Computed values

When O12 W1 Y6 [R-3, rhombohedral] is calculated with r2SCAN meta-GGA, the electron polaron coupling constant α is 8.27 and the average ħω_LO is 70 meV.
When Ga2 Mg1 Se3 Te1 [P1, triclinic] is calculated with r²SCAN+rVV10 and r²SCAN, the electron polaron coupling constant α is 0.470, the polaron binding energy for electrons is 15 meV, the electron effective mass including polaronic renormalisation is 0.23 m_0, the Frohlich coupling strength for holes is 0.997, the hole polaron stabilization energy is 31 meV and the average ħω_LO is 31 meV.
We ran r2SCAN meta-GGA on Sr2ZnO3 [Pnma] and found that its electron polaron coupling constant α is 1.72, its polaron binding energy for electrons is 102 meV, its electron effective mass including polaronic renormalisation is 0.48 m_0 and its average ħω_LO is 58 meV.
When MgSO4 [Pnma] is calculated with r2SCAN meta-GGA, the electron polaron coupling constant α is 3.23, the polaron binding energy for electrons is 199 meV, the electron effective mass including polaronic renormalisation is 1.0 m_0, the Frohlich coupling strength for holes is 7.69 and the average ħω_LO is 59 meV.